With PBE+D3(BJ), we obtain for a 2D slab of bismuth telluride (bilayer, 0° twist, Te atop Te) a length of lattice vector a of 4.335 Å, a nearest-neighbor distance averaged over all atoms of 3.089 Å, a thickness d from the bottommost to the topmost atom of 18.90 Å and an interlayer separation d (center to center) of 11.32 Å.

Calculations on a 2D slab of SeTeV (2L, parallel, top-layer Se over bottom-layer Te) with PBE+D3(BJ) yield a length of lattice vector a of 3.416 Å, a nearest-neighbor distance averaged over all atoms of 2.553 Å, a thickness d from the bottommost to the topmost atom of 10.35 Å and an interlayer separation d (center to center) of 6.997 Å.

With PBEsol, we obtain for GaN2Y in P3m1 a length of lattice vector a of 3.520 Å, a unit-cell parameter c of 5.450 Å, a density of 5.300 g cm⁻³, a nearest-neighbor distance averaged over all atoms of 2.020 Å and a mean interatomic distance between gallium and its 4 nearest neighbouring atoms of 2.049 Å.

Calculations on CoNiSi2 in Pmm2 with PBEsol yield a length of lattice vector a of 2.853 Å, a lattice parameter b of 3.304 Å, a unit-cell parameter c of 4.704 Å, a density of 6.509 g cm⁻³, a nearest-neighbor distance averaged over all atoms of 2.337 Å and a mean interatomic distance between nickel and its 6 nearest neighbouring atoms of 2.345 Å.

With PBEsol, we obtain for FeMnNiPt in R3m (remark: not the ground state) a length of lattice vector a of 2.671 Å, a unit-cell parameter c of 24.67 Å, a density of 11.92 g cm⁻³, a nearest-neighbor distance averaged over all atoms of 2.510 Å and a mean interatomic distance between nickel and its 12 nearest neighbouring atoms of 2.607 Å.

Calculations on a 2D slab of BiSbTe3 with PBE+D3(BJ) yield a length of lattice vector a of 4.293 Å, a nearest-neighbor distance averaged over all atoms of 3.051 Å and a thickness d from the bottommost to the topmost atom of 7.499 Å.

With PBE+D3(BJ), we obtain for I2SSb2Se in Pmn21 a length of lattice vector a of 4.082 Å, a lattice parameter b of 8.547 Å, a unit-cell parameter c of 10.25 Å, a density of 5.651 g cm⁻³, a nearest-neighbor distance averaged over all atoms of 2.764 Å and a mean interatomic distance between selenium and its 3 nearest neighbouring atoms of 2.743 Å.

Calculations on AlB2N3 in P3m1 with r²SCAN yield a length of lattice vector a of 2.752 Å, a unit-cell parameter c of 6.763 Å, a density of 3.392 g cm⁻³, a nearest-neighbor distance averaged over all atoms of 1.593 Å and a mean interatomic distance between aluminum and its 4 nearest neighbouring atoms of 1.793 Å.

With PBE+D3(BJ), we obtain for a sheet of GaS (two layers, parallel, S over S) a length of lattice vector a of 3.603 Å, a nearest-neighbor distance averaged over all atoms of 2.356 Å, a thickness d from the bottommost to the topmost atom of 13.02 Å and an interlayer separation d (center to center) of 8.350 Å.

Calculations on a 2D slab of NiPtSe2 (bilayer, 180° twist, Se on top of Pt) with PBE+D3(BJ) yield a length of lattice vector a of 3.636 Å, a nearest-neighbor distance averaged over all atoms of 2.372 Å, a thickness d from the bottommost to the topmost atom of 10.06 Å and an interlayer separation d (center to center) of 6.381 Å.

With PBEsol, we obtain for AlCuNi in P3m1 a length of lattice vector a of 2.651 Å, a unit-cell parameter c of 5.972 Å, a density of 6.820 g cm⁻³, a nearest-neighbor distance averaged over all atoms of 2.462 Å and a mean interatomic distance between aluminum and its 12 nearest neighbouring atoms of 2.579 Å.

Calculations on a 2D slab of GeSSb2Te3 with rev-vdW-DF2 yield a length of lattice vector a of 4.147 Å, a nearest-neighbor distance averaged over all atoms of 2.909 Å and a thickness d from the bottommost to the topmost atom of 10.70 Å.

Calculations on a 2D slab of Sb2Se2Te (bilayer, 0° twist, Se atop Se) with PBE+D3(BJ) yield a length of lattice vector a of 4.092 Å, a nearest-neighbor distance averaged over all atoms of 2.908 Å, a thickness d from the bottommost to the topmost atom of 16.57 Å and an interlayer separation d (center to center) of 9.612 Å.

With r2SCAN+D3(BJ), we obtain for a 2D slab of gallium selenide (bilayer, 180° twist, Se on top of Ga) a length of lattice vector a of 3.752 Å, a nearest-neighbor distance averaged over all atoms of 2.444 Å, a thickness d from the bottommost to the topmost atom of 12.82 Å and an interlayer separation d (center to center) of 8.065 Å.

Calculations on a sheet of BiSbSe2Te (two layers, parallel, Se over Se) with r2SCAN+D3(BJ) yield a length of lattice vector a of 4.153 Å, a nearest-neighbor distance averaged over all atoms of 2.896 Å, a thickness d from the bottommost to the topmost atom of 18.10 Å and an interlayer separation d (center to center) of 10.88 Å.

Calculations on Ge2TaZr in Pmmm with PBE yield a length of lattice vector a of 3.801 Å, a lattice parameter b of 3.875 Å, a unit-cell parameter c of 4.925 Å, a density of 9.555 g cm⁻³, a nearest-neighbor distance averaged over all atoms of 2.714 Å and a mean interatomic distance between tantalum and its 4 nearest neighbouring atoms of 2.714 Å.

Calculations on S4SnZr in P3m1 with PBE+D3(BJ) yield a length of lattice vector a of 3.647 Å, a unit-cell parameter c of 11.59 Å, a density of 4.205 g cm⁻³, a nearest-neighbor distance averaged over all atoms of 2.566 Å and a mean interatomic distance between sulfur and its 3 nearest neighbouring atoms of 2.566 Å.

With PBE+D3(BJ), we obtain for a 2D slab of cadmium chloride (parallel-stacked bilayer with Cl directly above non-interfacial Cl) a length of lattice vector a of 3.837 Å, a nearest-neighbor distance averaged over all atoms of 2.649 Å, a thickness d from the bottommost to the topmost atom of 8.796 Å and an interlayer separation d (center to center) of 5.885 Å.

Calculations on a 2D slab of BiSSbTe2 (2L, parallel, top-layer Te over bottom-layer Sb) with PBE+D3(BJ) yield a length of lattice vector a of 4.173 Å, a nearest-neighbor distance averaged over all atoms of 2.961 Å, a thickness d from the bottommost to the topmost atom of 16.98 Å and an interlayer separation d (center to center) of 10.02 Å.

With PBE+D3(BJ), we obtain for WVS2Te2 in P3m1 a length of lattice vector a of 3.326 Å, a unit-cell parameter c of 12.60 Å, a density of 7.623 g cm⁻³, a nearest-neighbor distance averaged over all atoms of 2.488 Å and a mean interatomic distance between sulfur and its 3 nearest neighbouring atoms of 2.380 Å.

With PBE, we obtain for Ni4SiGe3 in Pm a length of lattice vector a of 5.358 Å, a lattice parameter b of 3.437 Å, a unit-cell parameter c of 5.805 Å, a density of 7.469 g cm⁻³, a nearest-neighbor distance averaged over all atoms of 2.339 Å and a conventional unit-cell parameter β of 90.02 deg.

Calculations on a sheet of SnBiSbTe4 with rVV10 yield a length of lattice vector a of 4.439 Å, a nearest-neighbor distance averaged over all atoms of 3.131 Å and a thickness d from the bottommost to the topmost atom of 11.38 Å.

Calculations on Co2FeNi in P3m1 with PBEsol yield a length of lattice vector a of 2.458 Å, a unit-cell parameter c of 8.067 Å, a density of 9.143 g cm⁻³, a nearest-neighbor distance averaged over all atoms of 2.437 Å and a mean interatomic distance between iron and its 12 nearest neighbouring atoms of 2.476 Å.

With PBEsol, we obtain for ordered Cd0.5Zn0.5O in P3m1 a length of lattice vector a of 3.380 Å, a unit-cell parameter c of 5.636 Å, a density of 6.248 g cm⁻³, a nearest-neighbor distance averaged over all atoms of 2.018 Å and a mean interatomic distance between cadmium and its 4 nearest neighbouring atoms of 2.170 Å.